First-principles data

Nb_5 on bare β-Mo2N-type tetragonal W2N(001) (lowest-energy structure lying parallel to the surface) was studied in PBEsol (remark: the surface is metastable, as it has a lower form), where its d_min(Nb-Nb) in the cluster equals 2.59 Å, its shortest interatomic distance to N in the surface equals 2.03 Å, its cluster net charge from Bader analysis equals 1.66 e, its Hirshfeld-partitioned net spin moment on the supported cluster equals 0.0 μ_B and its cluster–substrate binding energy excluding the relaxation of the detached cluster (positive = bound) equals 21.37 eV.
Nb3 cluster adsorbed on the clean (-111) surface of monoclinic HfO2 (lowest-energy structure lying parallel to the surface) was studied in r²SCAN+rVV10, where its d_min(Nb-Nb) in the cluster equals 2.34 Å, its shortest interatomic distance to O in the surface equals 2.17 Å, its cluster net charge from Bader analysis equals 0.97 e, its Hirshfeld-partitioned net spin moment on the supported cluster equals 0.9 μ_B and its cluster–substrate binding energy excluding the relaxation of the detached cluster (positive = bound) equals 7.02 eV.
a Nb cluster with 2 atoms on θ-TaN(0001), the next N sites being fully occupied by NH (lowest-energy 3D or upright configuration) was studied in PBEsol (remark: an idealized termination), where its d_min(Nb-Nb) in the cluster equals 2.32 Å, its shortest interatomic distance to N in the surface equals 2.06 Å, its cluster net charge from Bader analysis equals 0.87 e, its Hirshfeld-partitioned net spin moment on the supported cluster equals 1.8 μ_B and its cluster–substrate binding energy excluding the relaxation of the detached cluster (positive = bound) equals 4.35 eV.